Simulation summary

[r²SCAN] Σ19 (331)[1-10] symmetric tilt grain boundary in CsCl-type IrAl: distance from the center of the largest interstitial hole to the nearest nucleus = 2.27 Å
[r²SCAN] Σ83 (119)[1-10] symmetric tilt grain boundary in diamond-cubic Si (remark: a lower structure may exist; may depend on the cell's size): distance from the center of the largest interstitial hole to the nearest nucleus = 3.01 Å
[r²SCAN] Σ17 (223)[1-10] STGB in CsCl-type RuAl: distance from the center of the largest interstitial hole to the nearest nucleus = 2.16 Å
[r²SCAN] the Σ3 (11 11 -4)/(1 1 16)[1-10] asymmetric tilt grain boundary in bcc Mo: distance from the center of the largest interstitial hole to the nearest nucleus = 2.12 Å
[r²SCAN] the Σ99 (557)[1-10] symmetric tilt grain boundary in fcc Ir (remark: a lower structure may exist): distance from the center of the largest interstitial hole to the nearest nucleus = 2.13 Å
[r²SCAN] Σ51(551)[1-10] symmetric tilt GB in fcc Rh: distance from the center of the largest interstitial hole to the nearest nucleus = 2.05 Å
[r²SCAN] the Σ9 (552)/(-1-12)[1-10] asymmetric tilt grain boundary in CsCl-type RhAl: distance from the center of the largest interstitial hole to the nearest nucleus = 2.12 Å
[r²SCAN] Σ3 (11 11 -1)/(115)[1-10] asymmetric tilt grain boundary in fcc Cu (remark: may depend on the cell's size): distance from the center of the largest interstitial hole to the nearest nucleus = 1.92 Å
[r²SCAN] the Σ29 (423)[11-2] symmetric tilt grain boundary in fluorite CoSi2 (remark: may include another fault beside the boundary; a lower structure may exist): distance from the center of the largest interstitial hole to the nearest nucleus = 2.36 Å
[r²SCAN] Σ19 (331)[1-10] symmetric tilt grain boundary in diamond-cubic Ge: distance from the center of the largest interstitial hole to the nearest nucleus = 2.81 Å
[r²SCAN] the asymmetric 39° grain boundary (2 -1 2)/(3 -7 14) in C11b WSi2 (remark: a lower structure may exist): maximum interstitial hole radius, hole centre to nearest atom centre = 2.23 Å
[r²SCAN] antiphase boundary on (0 0 1) with displacement vector 1/2[1 -1 0] in L12 Al3Li: maximum interstitial hole radius, hole centre to nearest atom centre = 2.00 Å